Calculated properties

gaseous CHFBr (name: bromofluoromethyl radical) was studied in binary-encounter-Bethe (BEB) theory on Hartree-Fock orbitals with an ωB97M-V threshold (remark: not checked against measurements), where its Maxwell-averaged electron ionisation rate coefficient ⟨σv⟩ at T$_{e}$ = 2 eV equals 1.8e-16 m³/s, its Maxwell-averaged electron ionisation rate coefficient ⟨σv⟩ at T$_{e}$ = 3 eV equals 1.4e-15 m³/s, its Maxwell-averaged electron ionisation rate coefficient ⟨σv⟩ at T$_{e}$ = 5 eV equals 8.8e-15 m³/s and its Maxwell-averaged electron ionisation rate coefficient ⟨σv⟩ at T$_{e}$ = 10 eV equals 4.5e-14 m³/s.